First-principles data

Crystal & Case & Theory & r(Zn–O) for the bond made in the reaction [angstrom] & Zn-O MBO (bond formed on reaction) \\
\hline
reactant complex of the gas-phase ligand exchange Cu(dmap)2 + Zn(C2H5)2 → Cu(C2H5)(dmap) + Zn(C2H5)(dmap) & doublet; dmap: 1-dimethylamino-2-propoxide & ωB97X-D3(BJ) & 2.13 & 0.21 \\